r2SCAN predicts that the Ti$_3$Bi$_2$ (01$\bar{1}$2) surface in R$\bar{3}$m, no. 166 (top layer Bi, then Ti) has a mean in-plane tensile surface stress of 0.4 N/m. r²SCAN+rVV10 gives the ordered Sn$_{0.2}$Ge$_{0.8}$Te (103) surface in Immm, no. 71 (top layer GeTe, then GeTe and SnTe) a mean in-plane tensile surface stress of -0.3 N/m. r²SCAN+rVV10 predicts that the Ba$_2$GaGeN (10$\bar{1}$) surface in P2$_1$/m, no. 11 (top layer Ge, then Ba) has a mean in-plane tensile surface stress of 0.0 N/m. r²SCAN+rVV10 gives the La$_3$AlO (110) surface in Pm$\bar{3}$m, no. 221 (top layer a half layer of La, then LaAlO) a mean in-plane tensile surface stress of 0.6 N/m. r²SCAN+U predicts that the Rb$_2$Ni(SeO$_4$)$_2$·6H$_2$O (010) surface in P2$_1$/c, no. 14 (top layer O, then OH) has a mean in-plane tensile surface stress of 0.2 N/m. r2SCAN gives the (111) surface of TmRh3C in Pm-3m (ending in half a plane of C over TmRh3) a mean in-plane tensile surface stress of 1.9 N/m. r2SCAN gives the Tl$_4$V$_2$O$_7$ (10$\bar{1}$0) surface in P$\bar{3}$m1, no. 164 (top layer 2 Tl, then O) a mean in-plane tensile surface stress of 0.5 N/m. r2SCAN predicts that the infinite-layer SrCuO$_2$ (100) surface (top layer a half layer of CuO, then SrO) has a mean in-plane tensile surface stress of 2.3 N/m. r2SCAN predicts that the CuZn$_2$AlS$_4$ (001) surface in I$\bar{4}$2m, no. 121 (top layer a half layer of Zn, then 2 S) has a mean in-plane tensile surface stress of -0.3 N/m. r2SCAN gives the (001) surface of Ti2Pt2AlSb in I-42d (ending in half a plane of Pt over Ti2AlSb) a mean in-plane tensile surface stress of 1.8 N/m. r2SCAN predicts that the ErCuSn (20$\bar{2}$1) surface in P6$_3$/mmc, no. 194 (top layer a half layer of Er, then Sn) has a mean in-plane tensile surface stress of 0.9 N/m. r2SCAN predicts that the AgPtF$_6$ (10$\bar{1}$) surface in P$\bar{1}$, no. 2 (top layer a half layer of F, then F) has a mean in-plane tensile surface stress of 0.7 N/m.